With PBE+D3(BJ), we obtain for Mg2Ge2As3P [C2] (remark: doubtful: it includes the strain energy of another functional's geometry) an energy of formation of -0.23 eV per atom.

Calculations on NiFe2OsB4 [Pm] with PBE yield a mean distance from Fe to its 7 nearest neighbours of 2.164 Å and a mean distance from Ni to its 7 nearest neighbours of 2.252 Å.

With PBE, we obtain for Sc-site Sn in rock salt scandium mononitride (1 out of 16) a density of states within about 0.4 eV of the Fermi level of 0.075 states/eV per atom.

With PBE, we obtain for BiSbSeTe2 [Cm] (remark: without LO-TO splitting) a top optical phonon of 169 cm⁻¹.

Calculations on Ni2Ti2SiGe [Pmn2_1] with RPBE (remark: doubtful: it includes the strain energy of another functional's geometry) yield an energy of formation of -0.73 eV per atom.

Calculations on Al substituting for Pt (site 1 of 2) in Ti2Pt3Se10 [P-3m1] (16.7% Al) with PBE+D3(BJ) yield a lattice constant a of 3.657 Å, a lattice constant c of 26.65 Å, a mean distance from the doped site to its 6 nearest neighbours of 2.552 Å and a change in volume per atom of 0.053 %.

With PET-OMat-S (machine-learned potential), we obtain for a (110)-oriented surface of Pb4InTe5 [I4/mmm] (12.8 Å thick film) a surface energy of 0.12 J/m².

Calculations on Sb-site Sn (site 2 of 2) in a sheet of Sb4S3Te3 (1 out of 8) with PBE (remark: doubtful) yield a substitution energy of -0.08 eV.

Calculations on a neutral missing Pt atom in Cu2Pt [I4/mmm] (supercell of 27 atoms) with PBEsol yield a density of states within about 0.4 eV of the Fermi level of 0.491 states/eV per atom.

Calculations on GaAlIn2PAs3 [Pmm2] with PBE+D3(BJ) (remark: doubtful: it includes the strain energy of another functional's geometry) yield an energy of mixing from In2Ga2PAs3 and In2Al2PAs3 in the Pmm2 structure of 4.772 meV/atom.

Calculations on ScCd3 [P63/mmc] with LDA yield a density of states within about 0.4 eV of the Fermi level of 0.594 states/eV per atom.

With LAK, we obtain for a sheet of PbC2O4 [P-1] (1 layer) (remark: doubtful: it includes the strain energy of another functional's geometry) an energy of formation of -1.34 eV per atom.

With PBEsol, we obtain for NbTa2C3 [P-3m1] a lattice constant a of 3.144 Å and a lattice constant c of 7.695 Å.

Calculations on a neutral Mg vacancy (10-fold site) in Mg6As2BiSb [Fmm2] (30-atom cell, from the pure elements) with PBE yield a defect formation energy of 1.03 eV.

With PBEsol, we obtain for a (110)-oriented surface of VNbO4 [I4_1md] (4.7 Å thick film) a largest spin moment on one atom of 1.284 μB.

Calculations on a (11-20) film of TaN (about 7 Å thick, with Nb for the outermost Ta) with r²SCAN yield a density of states within about 0.2 eV of the Fermi level of 0.479 states/eV per atom.

With PBE, we obtain for a neutral Sr vacancy in SrTiO3 [R3m] (35-atom cell) (remark: doubtful) a net spin moment of the cell of 1.941 μB.

Calculations on PbInNb6 [Pm-3] with r²SCAN yield a volume of 18.9 Å³ per atom.

With PET-OMAD-S (machine-learned potential), we obtain for GaIn3As4 [Cm] a volume of 26.8 Å³ per atom.

With revPBE, we obtain for B31 nickel monosilicide a density of states within about 0.2 eV of the Fermi level of 0.260 states/eV per atom.

With revPBE+D3(BJ), we obtain for a (100)-oriented surface of AgLi2Sb [Cmcm] (8.1 Å thick film) an ionization potential of 3.32 eV.

Calculations on NbTaC2 [R-3m] with PBEsol yield a lattice constant a of 3.144 Å and a lattice constant c of 15.40 Å.

With PBE, we obtain for a (001)-oriented surface of Al3Ag [C2/m] (14.9 Å thick film) (remark: doubtful) a density of states within about 0.2 eV of the Fermi level of 0.367 states/eV per atom.

Calculations on the (10-10) surface of 2H-GaCuO2 [P63/mmc] (10.5 Å film) with r²SCAN+D3(BJ)-ATM yield a surface energy of 1.05 J/m².